Calculated properties

crystal	space group	functional	result
zinc orthotitanate (Zn$_{2}$TiO$_{4}$)	C2/m	r2SCAN+SOC	energy separation of the spin-split valence bands 0.00 meV; spin-splitting parameter α of the valence band 0.00 eV Å; spin-orbit-induced spin splitting in the conduction band 0.00 meV; conduction-band spin-splitting coefficient α 0.00 eV Å
Co1 Rh1 Sb2 Ti2	Pm	r2SCAN+SOC	energy separation of the spin-split valence bands 0.00 meV; spin-orbit-induced spin splitting in the conduction band 0.00 meV; conduction-band spin-splitting coefficient α 0.06 eV Å
As2 O6 Tl3 Y1	P$\bar{3}$m1	r2SCAN+SOC	energy separation of the spin-split valence bands 0.00 meV; spin-splitting parameter α of the valence band 0.00 eV Å; spin-orbit-induced spin splitting in the conduction band 0.00 meV; conduction-band spin-splitting coefficient α 0.00 eV Å
F7 Nb1 Pb1	P2$_{1}$/m	r2SCAN+SOC	energy separation of the spin-split valence bands 0.00 meV; spin-splitting parameter α of the valence band 0.00 eV Å; spin-orbit-induced spin splitting in the conduction band 0.00 meV; conduction-band spin-splitting coefficient α 0.00 eV Å